DFT results

hexagonal Ti₃ZnAl₃Si₂ (titanium zinc aluminum silicide) [P-62m], with the lattice vectors of Sc₃ZnAl₃Si₂
functional: PBEsol
density of states within about 0.2 eV of the Fermi energy: 0.768 states/eV per atom
spin polarization around the Fermi energy: 4.89 %
largest local spin magnetic moment μ_spin: 0.115 Bohr magnetons

AlCu [P6/mmm]
functional: HSEsol
density of states within about 0.2 eV of the Fermi energy: 0.248 states/eV per atom

tetragonal In₂GaAl₂As₅ (indium gallium aluminum arsenide) [I-4m2]
functional: evGW@r2SCAN
calculated bandgap: 1.56 eV

Zr2SiGeO8 [I-4m2]
functional: rigid-ion Morse (force field)
energy relative to the composition-weighted average of ZrSiO₄ and ZrGeO₄ in their I41/amd forms: 5.702 meV atom⁻¹